Simulation summary

We ran PET-OMat-S (machine-learned potential) on the (100) facet of In2PAs (Pmn21) (6.4 Å film) and found that its surface energy is 0.54 J/m2.
When Sc on the Ta site in ditantalum silicide (I4/mcm) (1 in 16) is calculated with PBE, the electronic density of states near the Fermi level (within about 0.4 eV) is 0.595 states/eV per atom.
When a sheet of CdMgCl4 (C2/m) (2 layers) is calculated with PBEsol+D3(BJ), the ionisation energy is 7.97 eV.
When BaSr3S4 (Pm-3m) is calculated with PBE, the density ρ is 3.723 g/cm3, the average nearest-neighbor distance is 3.089 Å, the a is 6.177 Å, the average distance from Sr to its 6 nearest neighbors is 3.089 Å and the average distance from Ba to its 6 nearest neighbors is 3.089 Å.